Crystal  Space group  System  Functional  Relative volume change [%]
Ge2SbAlTe5  P3m1  at 1.5 GPa  rev-vdW-DF2  -3.352
Ca2CuSbO4  P4/mmm  at 10 GPa  PBE  -9.492
Cr₂PAs  P-6m2  pressure: 4.5 GPa  PBE  -4.099
HfSnSe₄  P-3m1  pressure: 3 GPa  PBE+D3(BJ)  -7.026
Ta₃WC₄  R-3m  pressure: 20 GPa  PBEsol  -4.904
WMo₂N₃  P6₃/mmc  pressure: 2.5 GPa  r2SCAN  -0.654